Calculated properties

UppASD on a fit to orders in HSE06 gives Bi6 Fe2 O18 Ti3 (Cm, no. 8) a Néel temperature that the spin dynamics takes of 532 K, a frequency of the highest magnons at 300 K of 16.8 THz and a width of the highest magnons' line at 300 K of 1.4 THz.
r²SCAN+rVV10 predicts that Na2 O7 P2 Pd1 (C2/c, no. 15) has a bulk modulus of 51 GPa.
r²SCAN+rVV10 gives the (100) surface of CuMgInTe3 (Cm) (remark: may be polar) a surface energy of 0.52 J/m2.
r²SCAN gives N3 Si1 Ti4 (P63/mmc, no. 194) a bulk modulus of 232 GPa.
HSE06 predicts that zinc-blende cadmium(II) telluride (F-43m, no. 216) has a calculated least direct gap of 1.57 eV and a calculated band gap with spin-orbit coupling of 1.27 eV. In experiments on it, the band gap is 1.5 eV (sphalerite, at Γ) and the band gap is 1.45 eV (bulk).
r²SCAN gives y-YDS (011) a surface energy of 1.17 J/m2.
r²SCAN gives C1 Mo2 Si2 Th1 (001) (P4/mmm, no. 123) a surface energy of 1.80 J/m2.
HSE06 predicts that Al1 Cu2 In1 Se4 (I-4, no. 82) has a formation energy of -0.70 eV/atom.
r²SCAN gives Hf1 O4 V1 (010) (P2/c, no. 13) a surface energy of 0.99 J/m2.
r²SCAN predicts that Be1 Ni3 Ti2 (P63/mmc, no. 194) has a bulk modulus of 181 GPa.
HSE06 gives Ca2 Fe7 O11 (C2/m, no. 12) a calculated least direct gap of 1.51 eV, a density of 5.08 g/cm³ and an energy above competing phases of 22 meV/atom.
r²SCAN gives O4 V1 W1 (Pbcn, no. 60) a volume of 10.5 Å³/atom.
the RPA on the volume (on r²SCAN's orbitals) gives H7 Sr4 (Pm, no. 6) a volume by the RPA of 16.32 Å³ per atom.
r²SCAN+rVV10 gives CsErSe2 (R-3m) a volume of 31.2 Å³/atom.
r²SCAN predicts that Hf1 O3 Ra1 (Pm-3m, no. 221) has a magnetic moment of 0.00 μB/atom.
r²SCAN+U predicts that lithium vanadyl silicate (Li2VSiO5) (P4/nmm, no. 129) has a formation energy of -2.72 eV/atom.
r²SCAN predicts that F2 O2 Sr2 (C2/m, no. 12) has a formation energy of -3.16 eV/atom.
r²SCAN+rVV10 predicts that As2 Ge1 K2 (Ibam, no. 72) has a formation energy of -0.51 eV/atom.
r²SCAN gives Fe7 Ni3 (40-1) (C2/m, no. 12) a surface energy of 2.35 J/m2.
diffusion Monte Carlo on cohesion (with LDA's fixed nodes, against r²SCAN) gives B2 Na4 O5 (C2/c, no. 15) a correction by diffusion Monte Carlo to the cohesive energy of 0.00 eV per atom.
G0W0 from HSE06 gives Ta9O21(PO4) (I-4) a least direct gap by G0W0 from HSE06 of 5.31 eV and an excess of the least direct gap over the band gap by G0W0 from HSE06 of 0.10 eV.
r²SCAN gives B1 F5 Mg1 (C2/c, no. 15) a volume of 11.6 Å³/atom.
r²SCAN gives B10 Pr2 Rh1 (Pbam, no. 55) a volume of 10.7 Å³/atom.
r²SCAN+rVV10 predicts that Be2 Cd1 Se3 (Fdd2, no. 43) has a formation energy of -0.82 eV/atom.
r²SCAN predicts that Ba5 Hg1 (C2/m, no. 12) has a formation energy of -0.20 eV/atom.
r²SCAN gives ilmenite-type magnesium metagermanate (0001) a surface energy of 1.14 J/m2.
r²SCAN gives Ca2 Ga2 O5 (Ima2, no. 46) a bulk modulus of 145 GPa.
diffusion Monte Carlo on cohesion (with LDA's fixed nodes, against r²SCAN) predicts that PbSb2O6-type calcium metaantimonate has a correction by diffusion Monte Carlo to the cohesive energy of 0.10 eV per atom.
HSE06 predicts that ordered ZnTe0.8S0.2 (P3m1, no. 156) has a calculated least direct gap of 1.29 eV.
r²SCAN+DMFT at 600 K with a fixed double counting predicts that Cr3 V1 (Fm-3m, no. 225) (double counting: fixed, bands: r2scan, kelvin: 600) has a magnetic ions' share of the states at the poorer edge of the gap by DMFT, taken as 0 if there is no gap or a wide band sets it of 0.00 %.
r²SCAN predicts that Al2 Co3 Fe1 (P-3m1, no. 164) has a bulk modulus of 194 GPa.
PBEsol predicts that Cu6 P5 Sr2 (I4/mmm, no. 139) has a magnetic moment of 0.00 μB/atom.